wurtzite gallium mononitride, Os at the Ga position (OsGa), charge +3, spin 1, about C3v symmetry, nucleus: Ga with 4 N at 1.94 to 1.96 Å, 4.55 Å from the atom with the most spin, mean of 3 alike / r2SCAN on HSE06 geometries (remark: the isotropic part lacks core polarization; in a test radical the isotropic part was over 25% off the all-electron value) / isotropic hf interaction constant a of ⁶⁹Ga: -1.44 MHz / dipolar hyperfine coupling T(⁶⁹Ga) (A∥ = A$_{iso}$ + 2T): -0.16 MHz
monoclinic gallia, Cl–C defect pair (ClO–CO), charge 0, spin 1/2, on the O site with 3 Ga at a mean 1.91 Å and the O site with 4 Ga at a mean 2.01 Å, about Cs symmetry, nucleus: Ga with 5 O at 1.91 to 2.09 Å and 1 C at 2.19 Å, 2.19 Å from the atom with the most spin / r2SCAN on HSE06 geometries (remark: this charge is never the stable one; the isotropic part lacks core polarization; in a test radical the isotropic part was over 25% off the all-electron value) / isotropic hf interaction constant a of ⁶⁹Ga: 333 MHz / dipolar hyperfine coupling T(⁶⁹Ga) (A∥ = A$_{iso}$ + 2T): 34.0 MHz
zincblende gallium monoarsenide, vacancy–Si defect pair (VAs–SiAs), charge -1, spin 1/2, about C1 symmetry, nucleus: Ga with 3 As at 2.51 to 2.65 Å and 1 Ga at 2.90 Å, 3.57 Å from the atom with the most spin / r2SCAN on HSE06 geometries (remark: this charge is never the stable one; the isotropic part lacks core polarization; in a test radical the isotropic part was over 25% off the all-electron value) / isotropic hf interaction constant a of ⁶⁹Ga: 254 MHz / dipolar hyperfine coupling T(⁶⁹Ga) (A∥ = A$_{iso}$ + 2T): 9.83 MHz